| compound | symmetry | functional | result |
|---|---|---|---|
| Co2La6Rh | P-31m | r2SCAN+rVV10 | bare intraband plasma frequency ħω_p 3.42 eV; first (lowest) plasmon energy 10.22 eV; plasmonic quality factor −ε1/ε2 at 633 nm 0.06; percentage of solar radiation absorbed by an opaque slab 41 %; VLT (10 nm film) 24 %; spectral width of the hyperbolic regime 0.00 eV |
| NiSi2Y2Zn | Pmm2 | r2SCAN | bare intraband plasma frequency ħω_p 3.85 eV; lowest bare plasma energy over all polarisations 3.38 eV; first (lowest) plasmon energy 15.21 eV; plasmonic quality factor −ε1/ε2 at 633 nm 0.63; percentage of solar radiation absorbed by an opaque slab 46 %; VLT (10 nm film) 53 % |
| Ti7GaN2 | Fm-3m | r2SCAN | bare intraband plasma frequency ħω_p 2.74 eV; first (lowest) plasmon energy 14.57 eV; percentage of solar radiation absorbed by an opaque slab 46 %; VLT (10 nm film) 21 %; mean ε2 over 800–2500 nm (interband only, no Drude term) 31 |
| In5PrRh | P4/mmm | r2SCAN | bare intraband plasma frequency ħω_p 4.87 eV; lowest bare plasma energy over all polarisations 4.13 eV; first (lowest) plasmon energy 12.25 eV; percentage of solar radiation absorbed by an opaque slab 40 %; VLT (10 nm film) 17 %; spectral width of the hyperbolic regime 0.00 eV |